## SnCu$_2$S$_2$Se (Cmc2$_1$, #36)
HSE06 results
calculated band gap: 0.60 eV

## Au2Sb (P63/mmc), (11-20) surface, 8.3 Å film
MS-PBEl results
calculated band gap: 0.00 eV

## AlGa$_3$InP$_5$ (Imm2, #44), (100) facet, slab thickness = 3.9 Å
HSE06 results
calculated band gap: 2.39 eV

## MgAgSn (F-43m), (110) surface, 4.6 Å film
MS-B86bl results
calculated band gap: 0.00 eV

## MgRuGa, (110) film, about 14 Å thick, with Al for the outermost Ga
HSE06 results
calculated band gap: 0.00 eV

## Al5PAsSb3 (Imm2), (010) surface, 8.4 Å film
HSE06 results
calculated band gap: 1.21 eV

## GeSSe (Pmm2, #25), atomically thin sheet, 3-layer stack
rVV10 results
calculated band gap: 0.00 eV

## MgPbAsO$_4$Cl (C2/c, #15)
HSE03 results
calculated band gap: 4.10 eV

## Cd$_3$Pb$_4$Te$_3$Se$_4$ (Cm, #8)
M08-SO results
calculated band gap: 2.50 eV

## Pt$_2$Ni$_3$U (Imm2, #44)
WC results
calculated band gap: 0.00 eV

## Zn$_4$AgCu$_3$Hf$_4$Mg$_4$ (P$\bar{4}$3m, #215)
r2SCAN results
calculated band gap: 0.00 eV

## GaIrYLa, (010) surface slab, roughly 10 angstroms thick, using the ordered phase's crystallographic axes, outermost gallium atoms replaced by aluminum
r2SCAN results
calculated band gap: 0.00 eV